Relaxed structures from a DFT study of interstitial Hf at the Frank partial of interstitial type in Si (Fd-3m)

They can include metastable forms and reference structures, such as a clean host or a free molecule. Learned potentials proposed many of the starting structures, and made any amorphous part.

The defect in the dipole's cell (HfSi624, charge +2), relaxed in r2SCAN:
625
Lattice="20.0514 -20.3168 -0.0005 20.2121 20.3168 -0.0013 0 0 15.3992" pbc="T T T"
Si 25.352 -12.401 0.012
Si 25.369 -10.06 0.042
Si 18.65 -9.757 0.015
Si 14.12 -9.159 0.005
Si 20.901 -9.008 0.03
Si 14.138 -6.768 0.038
Si 27.772 3.065 0.048
Si 23.296 5.953 0.026
Si 18.798 9.017 0.026
Si 21.042 9.779 0.003
Si 14.329 10.031 0.047
Si 14.351 12.373 0.02
Si 27.654 -9.548 0.081
Si 27.662 -7.171 0.087
Si 20.928 -6.656 0.061
Si 29.95 -6.702 0.066
Si 23.21 -5.967 0.074
Si 16.373 -5.9 0.056
Si 29.969 -4.357 0.107
Si 23.247 -3.587 0.102
Si 16.382 -3.522 0.101
Si 25.54 -2.877 0.121
Si 11.804 -2.81 0.112
Si 18.658 -2.74 0.101
Si 18.665 -0.368 0.145
Si 25.347 -0.445 0.146
Si 20.915 0.391 0.114
Si 20.993 2.762 0.08
Si 14.159 2.883 0.148
Si 16.442 3.597 0.113
Si 23.255 3.574 0.052
Si 16.491 5.971 0.08
Si 9.775 6.55 0.117
Si 18.766 6.668 0.055
Si 12.044 7.116 0.1
Si 12.048 9.49 0.081
Si 9.753 4.156 0.165
Si 14.172 0.465 0.26
Si 11.912 -0.298 0.416
Si 27.402 0.682 0.462
Si 8.304 -1.334 1.476
Si 6.017 -1.133 1.606
Si 5.952 1.127 1.663
Si 33.618 1.102 1.743
Si 31.307 1.321 1.692
Si 22.095 18.353 1.747
Si 19.744 -19.148 1.778
Si 6.391 -4.758 1.843
Si 8.509 -3.629 1.839
Si 35.861 -1.964 1.796
Si 33.739 -1.159 1.761
Hf 29.294 -0.641 1.768
Si 3.843 1.959 1.755
Si 37.806 1.98 1.775
Si 22.136 16.013 1.842
Si 19.949 19.159 1.776
Si 24.113 -16.059 1.876
Si 17.557 -15.995 1.861
Si 19.752 -15.199 1.87
Si 26.438 -13.255 1.936
Si 13.072 -13.204 1.88
Si 19.753 -12.868 1.904
Si 15.261 -12.231 1.898
Si 21.989 -12.14 1.918
Si 15.274 -9.872 1.927
Si 10.812 -9.553 1.892
Si 17.504 -9.018 1.943
Si 10.86 -7.178 1.886
Si 33.354 -4.778 1.92
Si 35.639 -4.268 1.887
Si 31.152 3.665 1.862
Si 26.588 3.842 1.934
Si 6.357 4.738 1.897
Si 33.295 4.779 1.86
Si 26.654 6.222 1.911
Si 28.829 7.263 1.882
Si 22.188 9.049 1.932
Si 28.885 9.634 1.884
Si 24.412 9.917 1.913
Si 17.715 12.144 1.92
Si 24.43 12.269 1.884
Si 19.944 12.884 1.896
Si 13.268 13.215 1.949
Si 26.616 13.235 1.864
Si 19.945 15.214 1.864
Si 28.742 -10.456 2.012
Si 22.016 -9.803 1.951
Si 24.294 -9.179 1.968
Si 31.022 -7.556 2.016
Si 24.328 -6.812 1.992
Si 17.523 -6.657 1.977
Si 26.614 -6.197 2.006
Si 12.984 -6.025 1.966
Si 19.786 -5.883 1.989
Si 26.706 -3.778 2.014
Si 12.971 -3.591 2.027
Si 19.814 -3.521 2.022
Si 29.057 -3.294 2.013
Si 22.1 -2.782 2.027
Si 15.232 -2.738 2.035
Si 22.011 -0.406 2.042
Si 24.221 0.397 2.037
Si 17.581 2.796 2.042
Si 24.392 2.806 1.979
Si 19.863 3.536 2.015
Si 19.904 5.899 1.983
Si 13.108 6.189 2.03
Si 22.159 6.69 1.961
Si 15.386 6.813 2.004
Si 8.692 7.483 2.028
Si 15.415 9.174 1.975
Si 17.687 9.81 1.95
Si 10.967 10.395 2.012
Si 17.56 0.421 2.096
Si 10.786 3.15 2.125
Si 13.067 3.786 2.065
Si 15.299 -0.345 2.159
Si 10.874 0.716 2.418
Si 27.462 0.799 3.197
Si 8.824 -0.064 3.34
Si 5.037 -1.922 3.552
Si 7.148 1.597 3.584
Si 34.658 1.938 3.643
Si 20.755 -18.339 3.706
Si 32.611 -1.655 3.713
Si 2.884 -1.154 3.663
Si 36.865 -1.15 3.711
Si 30.997 0.072 3.745
Si 2.842 1.158 3.678
Si 36.815 1.164 3.693
Si 18.949 18.35 3.707
Si 20.826 -15.998 3.79
Si 23.043 -15.26 3.803
Si 16.463 -15.224 3.788
Si 16.431 -12.901 3.819
Si 23.076 -12.947 3.84
Si 18.646 -12.092 3.832
Si 11.96 -10.211 3.819
Si 9.712 -6.53 3.803
Si 5.186 -4.21 3.759
Si 9.732 -4.142 3.787
Si 27.793 3.1 3.805
Si 7.438 3.881 3.818
Si 29.954 4.234 3.788
Si 34.503 4.233 3.778
Si 29.988 6.614 3.802
Si 32.129 7.745 3.806
Si 25.567 9.227 3.848
Si 27.738 10.27 3.817
Si 21.054 12.118 3.824
Si 27.788 12.632 3.795
Si 16.625 12.943 3.843
Si 23.263 12.933 3.807
Si 16.66 15.256 3.812
Si 23.23 15.252 3.772
Si 18.871 16.008 3.786
Si 25.356 -12.395 3.861
Si 25.375 -10.052 3.891
Si 18.657 -9.75 3.864
Si 27.659 -9.529 3.93
Si 14.123 -9.155 3.854
Si 20.909 -8.998 3.878
Si 27.67 -7.146 3.935
Si 14.141 -6.764 3.888
Si 20.943 -6.644 3.907
Si 16.377 -5.897 3.906
Si 23.229 -5.95 3.916
Si 32.274 -3.941 3.855
Si 23.296 -3.564 3.936
Si 25.609 -2.836 3.924
Si 25.48 -0.388 3.878
Si 21.013 2.759 3.943
Si 23.28 3.562 3.926
Si 23.31 5.941 3.888
Si 16.491 5.972 3.931
Si 18.767 6.669 3.908
Si 25.532 6.845 3.881
Si 18.798 9.018 3.877
Si 12.046 9.493 3.938
Si 21.042 9.779 3.857
Si 14.328 10.032 3.9
Si 14.352 12.372 3.875
Si 29.952 -6.636 3.965
Si 29.97 -4.265 3.985
Si 16.388 -3.519 3.951
Si 11.803 -2.81 3.963
Si 18.667 -2.738 3.953
Si 18.698 -0.367 4.016
Si 20.966 0.388 4.002
Si 14.159 2.884 3.999
Si 16.443 3.598 3.967
Si 9.752 4.157 4.016
Si 9.774 6.551 3.968
Si 12.042 7.118 3.953
Si 14.172 0.466 4.112
Si 28.843 -0.82 4.256
Si 11.911 -0.298 4.268
Si 8.298 -1.334 5.326
Si 6.011 -1.133 5.455
Si 5.945 1.128 5.514
Si 19.749 -19.145 5.63
Si 35.911 -1.975 5.646
Si 33.817 -1.13 5.621
Si 33.791 1.138 5.595
Si 31.534 1.435 5.571
Si 3.834 1.96 5.606
Si 37.814 1.983 5.629
Si 22.094 18.356 5.599
Si 19.948 19.162 5.63
Si 24.11 -16.058 5.725
Si 17.555 -15.992 5.71
Si 19.751 -15.199 5.719
Si 13.087 -13.185 5.731
Si 15.272 -12.218 5.748
Si 10.813 -9.563 5.745
Si 10.861 -7.185 5.737
Si 6.39 -4.757 5.693
Si 35.65 -4.27 5.741
Si 8.508 -3.628 5.689
Si 31.178 3.72 5.71
Si 6.356 4.739 5.746
Si 33.31 4.809 5.709
Si 28.837 7.235 5.743
Si 28.888 9.613 5.74
Si 24.43 12.269 5.737
Si 19.943 12.886 5.747
Si 26.616 13.236 5.716
Si 19.945 15.216 5.714
Si 22.135 16.016 5.691
Si 26.438 -13.253 5.786
Si 19.754 -12.867 5.753
Si 21.989 -12.139 5.767
Si 15.281 -9.862 5.777
Si 22.016 -9.803 5.8
Si 24.293 -9.178 5.817
Si 17.511 -9.009 5.792
Si 24.322 -6.812 5.842
Si 17.533 -6.648 5.825
Si 12.984 -6.028 5.816
Si 19.799 -5.873 5.836
Si 33.361 -4.771 5.779
Si 24.458 2.782 5.844
Si 26.702 3.648 5.842
Si 19.908 5.897 5.834
Si 26.711 6.086 5.795
Si 22.165 6.684 5.815
Si 22.191 9.045 5.783
Si 15.414 9.174 5.826
Si 17.686 9.812 5.8
Si 24.413 9.916 5.771
Si 17.714 12.146 5.77
Si 13.271 13.223 5.804
Si 28.742 -10.449 5.86
Si 31.025 -7.546 5.883
Si 26.604 -6.194 5.857
Si 26.646 -3.774 5.883
Si 12.972 -3.593 5.877
Si 19.838 -3.509 5.865
Si 22.137 -2.777 5.866
Si 15.233 -2.74 5.883
Si 22.178 -0.401 5.895
Si 17.566 0.42 5.947
Si 24.466 0.391 5.902
Si 17.587 2.794 5.892
Si 19.871 3.534 5.868
Si 13.065 3.786 5.915
Si 13.107 6.189 5.88
Si 15.385 6.814 5.854
Si 8.691 7.489 5.877
Si 10.966 10.403 5.868
Si 28.962 -3.304 6.01
Si 15.301 -0.347 6.008
Si 10.785 3.15 5.975
Si 10.87 0.716 6.267
Si 29.042 -0.934 6.562
Si 8.82 -0.063 7.188
Si 5.035 -1.92 7.403
Si 31.004 0.057 7.371
Si 7.143 1.597 7.433
Si 32.641 -1.622 7.544
Si 2.88 -1.152 7.516
Si 2.836 1.16 7.534
Si 34.718 1.951 7.53
Si 20.747 -18.339 7.565
Si 20.823 -15.997 7.641
Si 16.464 -15.219 7.64
Si 5.185 -4.208 7.608
Si 9.731 -4.144 7.636
Si 36.873 -1.148 7.576
Si 36.857 1.166 7.569
Si 34.507 4.241 7.633
Si 27.788 12.627 7.644
Si 23.229 15.256 7.62
Si 18.874 16.009 7.639
Si 18.955 18.351 7.567
Si 23.042 -15.26 7.654
Si 16.434 -12.898 7.671
Si 23.075 -12.946 7.69
Si 25.355 -12.393 7.711
Si 18.647 -12.092 7.682
Si 11.959 -10.223 7.671
Si 25.374 -10.049 7.742
Si 18.655 -9.752 7.715
Si 14.122 -9.159 7.705
Si 20.904 -9.005 7.728
Si 14.142 -6.767 7.737
Si 9.712 -6.533 7.652
Si 32.281 -3.906 7.699
Si 7.436 3.882 7.667
Si 29.959 4.188 7.661
Si 23.323 5.926 7.737
Si 29.984 6.578 7.663
Si 25.553 6.809 7.721
Si 32.125 7.729 7.659
Si 18.798 9.018 7.725
Si 25.578 9.202 7.69
Si 21.041 9.78 7.703
Si 27.74 10.263 7.666
Si 21.054 12.119 7.673
Si 14.353 12.374 7.726
Si 16.627 12.943 7.696
Si 23.26 12.938 7.655
Si 16.665 15.256 7.667
Si 27.66 -9.525 7.78
Si 27.665 -7.141 7.788
Si 20.934 -6.654 7.759
Si 29.949 -6.633 7.834
Si 23.215 -5.967 7.771
Si 16.38 -5.897 7.754
Si 23.26 -3.59 7.799
Si 16.395 -3.518 7.797
Si 25.549 -2.884 7.818
Si 11.802 -2.812 7.811
Si 18.678 -2.737 7.795
Si 18.732 -0.367 7.847
Si 21.019 0.381 7.824
Si 21.034 2.754 7.787
Si 27.902 2.84 7.767
Si 14.159 2.881 7.845
Si 23.306 3.546 7.774
Si 16.442 3.597 7.813
Si 16.491 5.97 7.779
Si 9.773 6.553 7.817
Si 18.766 6.669 7.755
Si 12.041 7.118 7.802
Si 12.046 9.494 7.789
Si 14.328 10.033 7.751
Si 29.983 -4.258 7.909
Si 25.546 -0.461 7.886
Si 9.75 4.157 7.865
Si 14.168 0.464 7.957
Si 11.908 -0.3 8.115
Si 27.795 0.315 8.136
Si 8.299 -1.334 9.174
Si 6.012 -1.132 9.305
Si 31.439 1.354 9.325
Si 5.943 1.128 9.365
Si 33.718 1.135 9.413
Si 19.753 -19.145 9.501
Si 6.389 -4.757 9.541
Si 8.507 -3.629 9.537
Si 35.895 -1.968 9.507
Si 33.798 -1.126 9.475
Si 3.832 1.96 9.459
Si 37.819 1.984 9.511
Si 22.136 16.019 9.541
Si 22.094 18.358 9.455
Si 19.947 19.162 9.492
Si 24.11 -16.058 9.576
Si 17.553 -15.991 9.563
Si 19.75 -15.199 9.571
Si 26.438 -13.253 9.636
Si 13.082 -13.201 9.582
Si 19.752 -12.868 9.604
Si 15.266 -12.226 9.599
Si 21.988 -12.142 9.618
Si 15.277 -9.869 9.627
Si 10.812 -9.567 9.594
Si 17.506 -9.015 9.642
Si 10.861 -7.188 9.586
Si 33.357 -4.763 9.619
Si 35.647 -4.266 9.591
Si 31.187 3.659 9.562
Si 6.355 4.739 9.596
Si 33.305 4.789 9.568
Si 26.714 6.063 9.645
Si 28.834 7.227 9.593
Si 22.19 9.045 9.627
Si 28.888 9.606 9.59
Si 17.686 9.811 9.648
Si 24.413 9.915 9.603
Si 17.716 12.144 9.619
Si 24.43 12.268 9.578
Si 19.944 12.886 9.595
Si 26.615 13.235 9.562
Si 19.948 15.216 9.564
Si 28.742 -10.449 9.711
Si 22.012 -9.806 9.651
Si 24.289 -9.183 9.669
Si 31.024 -7.546 9.739
Si 24.315 -6.819 9.695
Si 17.526 -6.654 9.676
Si 26.597 -6.208 9.717
Si 12.984 -6.029 9.665
Si 19.79 -5.88 9.687
Si 26.632 -3.797 9.744
Si 12.973 -3.594 9.724
Si 19.822 -3.517 9.72
Si 22.111 -2.786 9.726
Si 15.235 -2.74 9.729
Si 17.587 2.793 9.734
Si 24.461 2.76 9.703
Si 19.87 3.532 9.705
Si 26.719 3.615 9.69
Si 19.908 5.895 9.677
Si 13.108 6.182 9.725
Si 22.165 6.684 9.653
Si 15.385 6.811 9.701
Si 8.691 7.488 9.726
Si 15.416 9.171 9.673
Si 10.966 10.4 9.72
Si 13.269 13.229 9.651
Si 28.914 -3.178 9.833
Si 22.135 -0.409 9.767
Si 15.305 -0.347 9.847
Si 17.571 0.418 9.776
Si 24.405 0.364 9.791
Si 10.784 3.149 9.822
Si 13.065 3.782 9.76
Si 10.87 0.715 10.114
Si 28.814 -0.728 10.202
Si 8.822 -0.064 11.036
Si 30.857 0.032 11.139
Si 5.039 -1.92 11.254
Si 7.147 1.597 11.28
Si 20.753 -18.339 11.428
Si 32.548 -1.62 11.359
Si 2.885 -1.153 11.369
Si 36.86 -1.15 11.433
Si 2.841 1.158 11.391
Si 36.798 1.162 11.424
Si 34.635 1.93 11.372
Si 18.945 18.35 11.425
Si 20.824 -15.997 11.492
Si 23.042 -15.26 11.504
Si 16.459 -15.228 11.495
Si 16.427 -12.905 11.522
Si 23.075 -12.947 11.541
Si 18.641 -12.098 11.533
Si 11.958 -10.226 11.521
Si 9.712 -6.532 11.499
Si 5.186 -4.208 11.457
Si 9.732 -4.143 11.483
Si 32.266 -3.91 11.539
Si 7.437 3.881 11.516
Si 29.953 4.172 11.501
Si 34.5 4.227 11.49
Si 29.985 6.568 11.509
Si 25.536 6.832 11.543
Si 32.121 7.725 11.507
Si 25.569 9.218 11.526
Si 21.039 9.781 11.548
Si 27.738 10.268 11.51
Si 21.053 12.119 11.52
Si 27.788 12.63 11.491
Si 16.629 12.941 11.544
Si 23.26 12.94 11.497
Si 16.667 15.254 11.513
Si 23.229 15.257 11.468
Si 18.875 16.008 11.488
Si 25.355 -12.395 11.562
Si 25.373 -10.052 11.592
Si 18.65 -9.757 11.565
Si 27.66 -9.532 11.632
Si 14.12 -9.162 11.554
Si 20.899 -9.01 11.579
Si 27.661 -7.149 11.641
Si 14.138 -6.77 11.587
Si 20.926 -6.659 11.61
Si 23.207 -5.974 11.623
Si 16.374 -5.9 11.605
Si 16.385 -3.522 11.648
Si 18.662 -2.741 11.647
Si 21.013 2.756 11.632
Si 23.282 3.555 11.606
Si 23.311 5.935 11.579
Si 16.489 5.97 11.626
Si 18.764 6.669 11.599
Si 12.045 7.104 11.647
Si 18.797 9.018 11.573
Si 12.052 9.474 11.628
Si 14.33 10.029 11.596
Si 14.357 12.37 11.569
Si 29.931 -6.597 11.662
Si 29.953 -4.194 11.714
Si 23.244 -3.597 11.653
Si 25.532 -2.893 11.677
Si 11.804 -2.812 11.659
Si 18.692 -0.369 11.694
Si 20.957 0.383 11.667
Si 14.158 2.881 11.693
Si 27.874 2.851 11.653
Si 16.44 3.596 11.657
Si 9.751 4.155 11.714
Si 9.774 6.549 11.665
Si 25.492 -0.47 11.771
Si 14.17 0.464 11.799
Si 11.911 -0.299 11.96
Si 27.735 0.321 12.053
Si 8.304 -1.333 13.023
Si 31.32 1.316 13.133
Si 6.017 -1.133 13.155
Si 5.954 1.127 13.215
Si 19.73 -19.147 13.348
Si 35.844 -1.967 13.346
Si 33.725 -1.144 13.297
Si 33.626 1.116 13.269
Si 3.846 1.959 13.309
Si 22.096 18.354 13.305
Si 19.95 19.16 13.34
Si 24.112 -16.058 13.425
Si 17.554 -15.996 13.413
Si 19.751 -15.201 13.421
Si 13.073 -13.21 13.431
Si 15.259 -12.233 13.449
Si 10.811 -9.562 13.441
Si 10.859 -7.185 13.434
Si 6.391 -4.755 13.39
Si 35.645 -4.271 13.433
Si 8.51 -3.628 13.386
Si 37.787 1.979 13.355
Si 31.16 3.64 13.415
Si 6.357 4.737 13.445
Si 33.294 4.775 13.42
Si 28.832 7.237 13.432
Si 28.887 9.615 13.435
Si 24.404 9.93 13.441
Si 24.426 12.279 13.422
Si 19.945 12.884 13.446
Si 26.615 13.239 13.409
Si 19.946 15.214 13.415
Si 22.137 16.014 13.392
Si 26.437 -13.256 13.485
Si 19.75 -12.87 13.454
Si 21.986 -12.143 13.468
Si 15.272 -9.874 13.477
Si 22.011 -9.807 13.501
Si 24.289 -9.185 13.519
Si 17.503 -9.02 13.493
Si 31.028 -7.578 13.54
Si 24.313 -6.819 13.546
Si 17.521 -6.658 13.527
Si 12.982 -6.028 13.515
Si 19.784 -5.884 13.538
Si 33.36 -4.776 13.454
Si 24.415 2.784 13.54
Si 26.646 3.715 13.489
Si 19.899 5.9 13.525
Si 26.683 6.131 13.474
Si 22.153 6.692 13.497
Si 22.185 9.051 13.473
Si 15.416 9.172 13.523
Si 17.687 9.81 13.499
Si 10.969 10.379 13.545
Si 17.717 12.144 13.47
Si 13.269 13.216 13.489
Si 28.742 -10.459 13.559
Si 26.598 -6.214 13.571
Si 26.628 -3.798 13.595
Si 12.969 -3.594 13.575
Si 19.809 -3.522 13.571
Si 22.096 -2.788 13.577
Si 15.23 -2.741 13.581
Si 22.056 -0.41 13.601
Si 17.546 0.42 13.626
Si 24.289 0.383 13.602
Si 17.576 2.795 13.583
Si 19.856 3.538 13.551
Si 13.067 3.783 13.612
Si 13.109 6.184 13.578
Si 15.387 6.811 13.551
Si 8.691 7.481 13.575
Si 28.925 -3.212 13.693
Si 15.289 -0.347 13.698
Si 10.786 3.149 13.672
Si 10.877 0.715 13.964
Si 28.762 -0.754 14.179
Si 8.829 -0.066 14.888
Si 30.896 -0.012 15.033
Si 5.043 -1.922 15.103
Si 7.154 1.596 15.133
Si 32.562 -1.685 15.236
Si 2.89 -1.155 15.216
Si 2.845 1.157 15.231
Si 34.582 1.923 15.218
Si 20.759 -18.339 15.262
Si 20.826 -15.999 15.341
Si 16.46 -15.231 15.342
Si 9.711 -6.528 15.349
Si 5.188 -4.211 15.308
Si 9.732 -4.14 15.334
Si 36.84 -1.153 15.265
Si 36.76 1.16 15.267
Si 29.942 4.206 15.347
Si 34.498 4.223 15.334
Si 27.787 12.637 15.339
Si 23.231 15.251 15.32
Si 18.869 16.008 15.337
Si 18.931 18.351 15.262
Si 23.043 -15.262 15.354
Si 23.073 -12.95 15.39
Si 16.425 -12.908 15.37
Si 18.64 -12.099 15.382
Si 11.958 -10.216 15.37
Si 32.261 -3.976 15.381
Si 7.439 3.881 15.367
Si 29.984 6.598 15.358
Si 25.508 6.881 15.377
Si 32.123 7.737 15.355
Si 25.556 9.252 15.369
Si 27.735 10.277 15.355
Si 21.055 12.118 15.373
Si 16.625 12.943 15.393
Si 23.264 12.932 15.353
Si 16.659 15.257 15.362
